Within HSE06, Sr2MgN2 (space group P21/m) is found to have a calculated lowest direct bandgap of 0.89 eV. Within HSE06, AgAu₂Sc₃O₆ (space group Cmcm) is found to have a calculated lowest direct bandgap of 3.38 eV, a calculated fundamental gap including spin–orbit effects of 2.97 eV, a D_calc of 7.33 g/cc and a formation energy ΔEcp relative to the most competing phases of -1 meV/atom. Rb4Nb4SbO6(B2O5)3(BO3) (space group P1) was studied in HSE06, where its calculated lowest direct bandgap equals 4.55 eV and its calculated fundamental gap including spin–orbit effects equals 4.52 eV. LiBe₂BS₄ (space group Pmn2₁) was studied in HSE06, where its calculated lowest direct bandgap equals 4.66 eV, its D_calc equals 2.34 g/cc and its formation energy ΔEcp relative to the most competing phases equals 25 meV/atom. Na₃Si₂B₆ (space group P3̄m1) was studied in HSE06, where its calculated lowest direct bandgap equals 1.71 eV. Within HSE06, lanthanum dysprosium oxide (space group Pnma) (remark: 4f levels left out) is found to have a calculated lowest direct bandgap of 6.31 eV. Within HSE06, delafossite LaCuO2 (space group R-3m) is found to have a calculated lowest direct bandgap of 3.95 eV. Within HSE06, BaPbO₂ (space group C2/c) is found to have a calculated lowest direct bandgap of 2.65 eV.